First-principles data

## bare Mo(110), HfCl4 adsorbed on a full inhibitor layer of butylphosphonic acid (bound by BuPO3H2 → PC4H10O3* + ½ H2; 5.9 per nm²), less one molecule per cell,, 1.54 nm² cell
optB88-vdW//r2SCAN+rVV10 results
remark: not checked against measurements; the reference layer relaxed to a lower form
molecular adsorption energy (negative if bound): -0.53 eV

## interstitial Si in amorphous W4N, relaxation started from the biggest holes in the network, averaged over sites
r2SCAN results
remark: a learned potential made the glass
Bader charge of Si (at rest): 0.38 e
Bader volume of Si (at rest): 11.0 Å³
magnetic moment of Si (at rest): 0.0 μB
distance from Si to its nearest atom (at rest): 1.95 Å

## reaction of H3O⁺(aq) with the Ta2O5 model cluster TaO(OH)2-OTaO(OH)2 that hydrolyzes the Ta–O bond, no further explicit waters, etchant at 1 mol/L, hydrolysis
ωB97M-V/SMD//B3LYP-D4 results
remark: this method missed its lab check; the metal has fewer neighbors than in many solids, so may react far more easily than its film; the metal may hold too few waters; with so few waters the separated reactants lie too high, so the etchant seems too reactive; ωB97M-V's barriers on metals are below measured ones; forms with a further bridge, which can be much lower, were left out
Gibbs energy barrier at 25 °C (largest rise from the reactants or any minimum reached first): 59.3 kJ/mol
log10 of the Eyring rate per bond in s⁻¹ (25 °C, 1 mol/L of etchant): 2.4

## free-standing (011) slab of nonpolar orthorhombic (Pbcn) Hf0.5Zr0.5O2 with 7 cation layers, bare slab with cations ordered in alternating Hf and Zr planes, Miller indices for a 4.9 × 5.7 × 5.2 Å cell
one-shot HSE06 on r2SCAN+rVV10 orbitals and geometries results
remark: not checked against measurements; the k-mesh can miss a band edge
electron affinity (from the bulk band edge, face with the higher vacuum level): 2.28 eV
electron affinity (from the bulk band edge, face with the lower vacuum level): 2.04 eV

## wurtzite ZnO (space group P63mc), vacancy of O next to interstitial H, charge +1, C3v symmetry
r2SCAN results
remark: the H fills the vacancy
mean distance from H to 3 Zn neighbours (for the defect's H, 72-site cell, one k-point): 1.914 Å
net spin moment: 0 μB

## (101)-oriented alpha-cristobalite SiO2 with 4.9 Q3 Si-OH surface sites per nm², band of the O-H stretch of hydrogen-bonded OH bonded to Si (the higher in wavenumber of 2 such; one mode per cell) at the reacting site after the step O-H* + Hf(OMe)4 → O-Hf(OMe)3* + MeOH, in-plane cell area of 1.6 nm²
r2SCAN+rVV10 results
remark: such values missed their lab check in r2SCAN+rVV10; the product may have lower forms
harmonic wavenumber: 3368 cm-1
harmonic wavenumber with D in place of H: 2461 cm-1

## Ir (space group Fm-3m, cubic), oxygen interstitial defect (O_i), H2O and H2 partial pressures of 1 bar each, compound formation neglected
r2SCAN+rVV10 on rescaled r2SCAN geometries results
remark: the same calculation in r2SCAN missed its lab check on heats of solution
log10 of the solubility in O atoms per host atom (100 °C): -63.3
log10 of the solubility in O atoms per host atom (400 °C): -36.1
log10 of the solubility in O atoms per host atom (800 °C): -23.3

## non-crystalline Ga-Zn oxide of metal composition Ga:Zn = 1:2, O atom (bonded to 1 Ga and 2 Zn; 3.35 Å from the defect) at interstitial H (charge -1; as a hydroxyl; nearest metals Zn at 2.5 Å, Zn at 2.7 Å, Zn at 2.8 Å, Ga at 2.9 Å and Ga at 3.0 Å)
HSE06 on r2SCAN geometries results
remark: such values missed their lab check; a learned potential made the glass; it may ionize in a larger cell; metals trap two of the electrons, and in HSE06 such forms are almost never as stable as charge +1
quadrupole coupling C_Q of ¹⁷O: 5.26 MHz

## clean (0001) surface of ruthenium, reaction [C6H5N]H* + Ti(NMe2)4 → [C6H5N]Ti(NMe2)3* + HNMe2 (Ti(NMe2)4 = tetrakis(dimethylamido)titanium) at a full inhibitor layer of aniline (bound by aniline → C6H6N* + ½ H2; 1.9 per nm²), 1.57 nm² periodic slab, gas held at 10 Pa
transition-state theory on rev-vdW-DF2//r2SCAN+rVV10 results
remark: not checked against measurements; with estimated vibrations
log10 of the rate constant of the reaction from the adsorbed state in s⁻¹ (250 °C): 4.3

## single Au adatom on a free-standing pristine GaSe monolayer
r2SCAN+rVV10 results
remark: this method missed its lab check; may not be converged
energy relative to the free atom (at the transition state for passing through): -0.06 eV
energy relative to bulk Au (at the transition state for passing through): 3.76 eV

## *HCOO → *HCO + *O over Rh(111)
RPBE//rev-vdW-DF2 results
activation barrier from the adsorbed reactant: 1.40 eV

## bare monoclinic-phase HfO2 (001) substrate, surface Hf atom (bonded to 5 O, and to S of the adsorbate; 0.8 Å below the adsorbate-free surface's top heavy atom) beside reacted EtSH (split into C2H5S (on Hf) and H (on O)), adsorption density 0.95 nm⁻²
PBEsol ΔSCF on r2SCAN+rVV10 geometries results
remark: its lab check passed, but had no case like this; the surface is metastable, as it has a lower form; its calibration, in a metal, may not carry over; other products may be lower; less sure for a transition metal in a compound
core-level Hf 4f7/2 binding energy (from the vacuum level of the adsorbate-free surface, calibrated to one measured line): 21.60 eV